| Crystal | Symmetry | System | Theory | Remark | Result |
|---|---|---|---|---|---|
| monoclinic (P21/c) Hf0.5Zr0.5O2 with Mg on 3.12% of the cation sites and Ta on 6.25% of the cation sites | - | stress-free, one quasi-random Zr15Hf14Ta2MgO64 cell | r2SCAN+rVV10 | not checked against measurements | pseudocubic lattice parameter, shortest axis 5.094 Å; intermediate edge length of the pseudocubic cell 5.193 Å; longest pseudocubic lattice constant 5.267 Å |
| gaseous SiMe2(NH2) | - | name: amidodimethylsilicon | binary-encounter-Bethe (BEB) theory on G0W0 levels//ωB97X-D3(BJ) | not checked against measurements | total EI cross section (8 eV) 0.168 Å²; total EI cross section (10 eV) 0.529 Å²; total EI cross section (12 eV) 1.09 Å²; total EI cross section (15 eV) 2.46 Å²; total EI cross section (20 eV) 5.48 Å²; total EI cross section (30 eV) 9.60 Å² |
| CpH adsorbed on Al/Cu-terminated η2-CuAl(001) (axes b < c < a) | - | - | detailed balance with unit sticking on RPBE//rev-vdW-DF2 | the same calculation in rev-vdW-DF2 missed its lab check on binding energies | common logarithm of the desorption rate coefficient k_des in s⁻¹ at 200 °C 11.9; common logarithm of the desorption rate coefficient k_des in s⁻¹ at 300 °C 13.0; common logarithm of the desorption rate coefficient k_des in s⁻¹ at 400 °C 13.7 |
| HfO2(-111) (monoclinic, clean surface) | - | Cl atom (bonded to Al, and to Hf of the surface; one of 2 alike) of intact adsorbed AlCl3, areal coverage of 0.76 per square nanometer | r2SCAN on r2SCAN+rVV10 geometries | - | net Bader charge of the chlorine atom in the ground state -0.77 e; q_Bader(Cl) with the core hole (hole charge included) 0.00 e; ΔN_Bader of the adsorbate (core-hole state minus ground state, overestimates charge transfer) 0.16 |
| SnO2 (tin dioxide) | P4_2/mnm, no. 136 | mode I cleavage on (100), rutile phase, oxygen termination on both faces, cut through a 0.53 Å interlayer gap | DFT-r2SCAN | - | decohesion energy without relaxation at a separation of 0.15 Å beyond the equilibrium interplanar spacing 0.134 J/m^2; decohesion energy without relaxation at a separation of 0.3 Å beyond the equilibrium interplanar spacing 0.448 J/m^2; decohesion energy without relaxation at a separation of 0.45 Å beyond the equilibrium interplanar spacing 0.843 J/m^2; decohesion energy without relaxation at a separation of 0.49 Å beyond the equilibrium interplanar spacing 0.953 J/m^2; decohesion energy without relaxation at a separation of 0.6 Å beyond the equilibrium interplanar spacing 1.253 J/m^2; decohesion energy without relaxation at a separation of 0.8 Å beyond the equilibrium interplanar spacing 1.757 J/m^2 |
| elementary step CH3CH2OH* → CH3CHOH* + H* on PF3-covered Ir(111) with 2.9 preadsorbed PF3 per nm² | - | lateral cell area: 1.03 nm² | harmonic transition-state theory on r2SCAN+rVV10//rev-vdW-DF2 | the same calculation in rev-vdW-DF2 missed its lab check on clean surfaces' barriers | log10(k_f/s⁻¹) at 200 °C 7.0; log10(k_f/s⁻¹) at 300 °C 8.1; log10(k_f/s⁻¹) at 400 °C 8.8; lg(k_rev/s⁻¹) at 300 °C, site-normalised, unit coverages 5.0 |
| monoclinic zirconium dioxide | P2_1/c, no. 14 | substitutional beryllium on the zirconium site, charge state 0 | DFT-r2SCAN | such values missed their lab check; metastable, as the same atoms form a lower defect | initial-state chemical shift of the oxygen 1s binding energy for one atom 2.8 Å from the centre of the defect, referenced to the perfect lattice -0.39 eV; initial-state O 1s core-level binding-energy shift relative to the perfect crystal (single atom 3.4 Å from the defect center, lower value of the 2 inequivalent sites at that distance) -0.04 eV; initial-state O 1s core-level shift (CLS, binding-energy scale) from pristine bulk for one atom in the shell 3.4 Å from the defect center, higher in value of the shell's 2 site classes 0.05 eV; initial-state chemical shift of the oxygen 1s binding energy for one atom 3.5 Å from the centre of the defect, referenced to the perfect lattice -0.04 eV; initial-state chemical shift of the oxygen 1s binding energy for one atom 4.3 Å from the centre of the defect, referenced to the perfect lattice 0.21 eV; initial-state chemical shift of the oxygen 1s binding energy for one atom 5.9 Å from the centre of the defect, referenced to the perfect lattice 0.22 eV |
| cuprite copper(I) oxide | - | hydrogen at an interstitial site, total spin moment of 1 μB in the 0 charge state and 0 μB in the -1 charge state, with a metastable structure in the 0 charge state | DD-r2SCAN | - | mass-weighted displacement ΔQ between charge states 0 and -1 6.72 amu^½ Å; max. atomic displacement, 0/-1 0.85 Å |
| F-bearing amorphous SiO2, rearranged | - | one impact of a neutral 50 eV Ar atom, 0° incidence, aimed 0.1 Å from the midpoint of the widest opening between the uppermost atoms, line of flight 1.84 Å from a F atom lying 0.5 Å beneath the top and 1.56 Å from an O atom lying 1.2 Å beneath the top, T_slab = 0 K, depths below the topmost host atom (negative above) | r2SCAN molecular dynamics | one trajectory, not a mean; a learned potential made the glass | shortest projectile–atom distance in the 539.3 fs snapshot 2.42 Å |
| a bilayer of α-In2Se3-type Al2Te3 (fourfold side up) on α-In2Se3-type Al2Te3 (fourfold side down) in AbBcA BaCcB stacking | - | sites lettered from the bottom, anions in capitals | rev-vdW-DF2 | not checked against measurements | electrostatic potential difference (vacuum above minus vacuum below) 56.5 mV; interlayer shear mode frequency in the rigid-layer approximation 12.5 1/cm; rigid-layer breathing mode frequency 21.2 1/cm; difference in mean electrostatic potential at the atomic sites (upper layer minus lower) 51.6 mV |
| amorphous In-Ga-Zn oxide (In:Ga:Zn = 10:1:1) | - | H atom (neighbours In at 1.85 Å (which has 4 O), Zn at 1.87 Å (4 O), In at 2.34 Å (3 O); nearest O at 2.42 and 2.47 Å) at an O vacancy with one H 3.6 Å away (charge -1; as H on metal; the missing O was bonded to 3 In and 1 Zn; the metals nearest to the vacant site are In at 1.7 Å, In at 2.0 Å, In at 2.3 Å, In at 3.5 Å and In at 3.9 Å) | HSE06 on r2SCAN geometries | such values missed their lab check, which had only other elements; a learned potential made the glass; it may ionize in a larger cell; metals trap two of the electrons, and in HSE06 such forms are almost never as stable as charge +1 | ²H quadrupole coupling constant C_Q -0.038 MHz; η_Q 0.81 |
| protonolysis reaction ZrCl4 + CH3CH(CH3)OH → Zr(CH3CH(CH3)O)Cl3 + HCl in the gas phase | - | - | ωB97M-V//ωB97X-D3(BJ) | this method missed its lab check on transition metals' reaction enthalpies | enthalpy of reaction at 298 K -14.7 kJ mol⁻¹; Δ_rG(100 °C, 1 bar) -10.7 kJ mol⁻¹; Δ_rG(200 °C, 1 bar) -8.8 kJ mol⁻¹; Δ_rG(300 °C, 1 bar) -6.9 kJ mol⁻¹; Δ_rG(400 °C, 1 bar) -4.9 kJ mol⁻¹ |
| non-crystalline In-Ga oxide of metal composition In:Ga = 1:5 | - | Ga atom (bonded to 4 O; 3.69 Å from the defect) at an O vacancy (charge 0; the missing O was bonded to 1 In and 2 Ga; nearest metals Ga at 1.6 Å, Ga at 2.1 Å, In at 2.2 Å, Ga at 3.0 Å and Ga at 3.3 Å) | HSE06 on r2SCAN geometries | such values missed their lab check; a learned potential made the glass; the sign means little, as η is near 1 | ⁷¹Ga C_Q 21.7 MHz |
| non-crystalline Ga-Zn oxide of metal composition Ga:Zn = 5:1 | - | O atom (neighbours Ga at 1.93 Å (which has 5 O), Ga at 1.94 Å (4 O), Ga at 1.97 Å (3 O), Zn at 2.25 Å (6 O); 2.79 Å from the defect) at an O vacancy holding one H (charge -1; as H on metal; the missing O was bonded to 3 Ga; nearest metals Ga at 1.6 Å, Ga at 1.7 Å, Ga at 2.1 Å, Ga at 3.2 Å and Ga at 3.6 Å) | DFT-r2SCAN | such values missed their lab check; a learned potential made the glass; metals trap two of the electrons | oxygen-17 quadrupolar coupling C_Q 2.08 MHz; η_Q 0.65 |
| rhombohedral LAO | R-3c, no. 167 | complex formed by hydrogen at an interstitial site and substitutional silicon on the aluminum site, charge 0, atom: Si with 6 O at 1.72 to 1.84 Å, part of the defect | r2SCAN ΔSCF | such values missed their lab check; the frozen core may make Si's shifts 10 to 20% too large | Si 2p binding energy minus that of silicon substituting for aluminum in charge state +1 -0.36 eV; Si 2p initial-state CLS vs. Si_Al (q = +1) -0.36 eV; final-state contribution to the Si 2p core-level shift relative to Si on the Al site in charge state +1 0.00 eV |
| gas-phase reaction between WF6 and GeH3 yielding WF5 and GeH3F by abstraction | - | - | transition-state theory with Eckart tunneling on PW6B95-D3(BJ)//ωB97X-D3(BJ) | not checked against measurements; strong spin-orbit coupling is left out | log10 k at 100 °C (high-pressure limit, k in cm³ molecule⁻¹ s⁻¹) -10.7; log10 k at 200 °C (high-pressure limit, k in cm³ molecule⁻¹ s⁻¹) -11.0; log10 k at 300 °C (high-pressure limit, k in cm³ molecule⁻¹ s⁻¹) -11.1; log10 k at 400 °C (high-pressure limit, k in cm³ molecule⁻¹ s⁻¹) -11.1 |
| the gas-phase insertion MoOCl4 + SiHCl → MoO(SiHCl2)Cl3 | - | - | r2SCAN-D4//ωB97X-D3(BJ) | the same calculation in ωB97M-V missed its lab check on transition metals' reaction enthalpies | enthalpy of reaction at 298 K -250.5 kJ mol⁻¹ |
| Co (cobalt) | P6_3/mmc, no. 194 | constant hydrostatic P = −2 GPa, tension ∥ [0001], other σ_ij relaxed, σ and ε referenced to the state under P alone | DFT-PBEsol | past the first instability in PBEsol | σ_true at 27.5% tensile strain 38.7 GPa; σ_true at 30% tensile strain 38.4 GPa; σ_true at 32.5% tensile strain 37.9 GPa |
| ordered Hf0.5Zr0.5O2 | Pc, no. 7 | complex formed by hydrogen at an interstitial site and substitutional gallium on the hafnium site, polar orthorhombic phase, Hf and Zr in alternate (001) planes, charge -1, spin 1/2, about C1 symmetry, nucleus: Ga with 3 O at 1.87 to 1.99 Å and 1 H at 1.90 Å, part of the defect and with the most spin | r2SCAN on HSE06 geometries | this charge is never the stable one; the isotropic part lacks core polarization; in a test radical the isotropic part was over 25% off the all-electron value | isotropic hf interaction constant a of ⁶⁹Ga 4595 MHz; dipolar hyperfine coupling T(⁶⁹Ga) (A∥ = A_iso + 2T) 77.1 MHz |
| wz-GaN:Be,Ge with 4.17% Be and 4.17% Ge as percentages of all cation sites | - | cell relaxed to zero stress, single Ga44Be2Ge2N48 SQS, lowest-energy polarization inversion path found with no imposed uniformity, 48 f.u. | r2SCAN+rVV10 | not checked against measurements | polarization reversal barrier 118.7 meV per formula unit |
| ferroelectric LiNbO3 | R3c | interstitial Ar | DFT-HSE06 | the guest may have taken a host atom's site; this charge state isn't settled | nearest-neighbour Ar–O distance, charge state -1 2.41 Å |
| ZnInGaO4 | R3m | Ag on Zn's site, ordered model, charge +1 | DFT-r2SCAN | - | minimum silver–oxygen separation r_min 2.00 Å; k_stretch(Ag–O) for the nearest O 11.2 eV/Å²; separation of silver from its 2nd nearest neighbouring oxygen atom 2.05 Å; radial Ag–O force constant k_r (2nd closest neighbouring O atom) 8.0 eV/Å²; 3rd to 5th shortest Ag–O interatomic distance 2.18 Å; spring constant for stretching between silver and the 3rd to 5th closest oxygen atoms 3.5 eV/Å² |
| IrO2 (iridium oxide) | P4_2/mnm, no. 136 | mode I cleavage on (100), rutile structure | DFT-r2SCAN | this method missed its lab check; r2SCAN probably overstates the clean faces' magnetism; leaves out plastic flow and lattice trapping | ideally brittle (Griffith) mode I toughness, minimised over crack front orientation 1.05 MPa m^0.5; Griffith fracture toughness K_Ic (max. over crack front orientations) 1.20 MPa m^0.5 |
| fluorinated MgO(111), with 13.1 F per nm² | - | reaction Mg(CH3)* + F* → Mg vacancy + MgF(CH3)(g) at a top Mg atom (originally bonded to 3 O and 3 F), A = 1.22 nm² per surface cell | ωB97M-V//r2SCAN+rVV10 | not checked against measurements | E_des of the etch product 5.84 eV |
| elementary step MoCl4* → MoCl3* + Cl* on CO-covered Mo(321) with 7.2 preadsorbed CO per nm² | - | lateral cell area: 1.11 nm² | harmonic transition-state theory on optB88-vdW//rev-vdW-DF2 | the same calculation in rev-vdW-DF2 missed its lab check on clean surfaces' barriers; the layer rearranges into a higher form than its reference, and a lower one may exist; only an estimate, as no saddle converged; may be too fast, as any rise to the separated fragments isn't counted; further bonds break past the saddle | log10(k_f/s⁻¹) at 200 °C 8.1; log10(k_f/s⁻¹) at 300 °C 8.9; log10(k_f/s⁻¹) at 400 °C 9.4; decadic logarithm of the reactive sticking coefficient at 300 °C in the absence of blocking by the layer 0.0 |
| a-Si3N4 slab carrying 4.3 F and 4.3 NH per nm² of surface | - | etch step (*N)SiF3 + ClF3(g) → *N(ClF2) + SiF4(g) (ClF3 breaking the last Si-N back bond; once the site has reacted with 2 HF), initial d(Si-F) = 1.57, 1.58, 1.58 Å and d(Si-N) = 1.67 Å at the reacting Si, 1.67 Å bond broken, cell area 1.16 nm² | rev-vdW-DF2//r2SCAN+rVV10 | not checked against measurements; one patch of a glass that a learned potential made; one site of one small amorphous model; the surface is metastable, as it has a lower form | E_ads = E(surface + reactant) − E(surface) − E(reactant) -0.63 eV |
| CH3 on Rh(111) with 1.9 preadsorbed MeCp ligands per nm² | - | lateral cell area: 1.57 nm² | optB88-vdW//rev-vdW-DF2 | the same calculation in rev-vdW-DF2 missed its lab check on clean surfaces | adsorption energy E_ads (negative = bound) -2.01 eV |
| cubic BN (F-43m) with Si on 6.25% of the B sites (5.3×10²¹ cm⁻³) | - | periodic array of neutral dopants, at the undoped r2SCAN lattice, no spin-orbit coupling | HSE06 on r2SCAN geometries | not checked against measurements; the Fermi level is uncertain | Fermi energy E_F above the conduction-band minimum (CBM) 1.260 eV |
| normal Si-Si bond with 2 extra H atoms near the interface of SiO2 on the (001) face of Si0.75Ge0.25 strained to Si | - | z = 1.6 Å into Si0.75Ge0.25, with z = 0 at interface 1 | HISS | one site in one model; includes a wider rearrangement of the stack; its depth differs with its charge; not checked against measurements | energy released on binding 2 free H atoms at constant charge 0 4.45 eV; energy to remove 2 H atoms to the free-atom limit, Fermi level at the top of the Si0.75Ge0.25 valence band 4.45 eV; energy released on binding 2 free H atoms, E_F at mid-gap of Si0.75Ge0.25 4.45 eV; binding energy relative to 2 free H atoms (positive if bound), Fermi level at the CBM of Si0.75Ge0.25 4.45 eV |
| interstitial water molecule (undissociated or as an OH pair) in a-Ga2O3 | - | Fermi level at the conduction band minimum, versus a gas-phase water molecule | HSE06 (relaxed in HSE06) | a learned potential made the glass; not checked against measurements, and a related check on crystals missed; without dispersion | standard deviation of the formation energy over sites neighboring voids, charge state 0, as two OH groups 0.52 eV; standard deviation over sites beside voids of the formation energy, charge 0, intact molecule 0.43 eV |
| reaction Pt(CH3)2(cod)(g) + CH3CH2OH(g) → Pt(s) + cod(g) + CH3CHO(g) + 2 CH4(g) | - | cod: 1,5-cyclooctadiene | ωB97M(2) with measured sublimation enthalpies | the same calculation in ωB97M-V missed its lab check | reaction enthalpy ΔH at T = 298 K -1.00 eV |
| F_O defect in a-In-Zn-O (In/Zn = 1/2) | - | at an O site with original Zn–O bond lengths of 1.86, 1.90 and 1.90 Å | DFT-r2SCAN | a learned potential made the glass; not checked against measurements; one site in one model | Fermi level, counted upwards from the conduction band minimum, at which the ion takes two electrons and parts into a neutral O vacancy and a distant ion (charge +1) 0.60 eV |